DFT results

crystal & space group & system & functional & remark & surface energy σ [J/m2] \\
\hline
Cu2InPd3(010) surface & Cmmm & 18.5 Å thick & HSE06 & doubtful: it includes the strain energy of another functional's geometry & 1.18 \\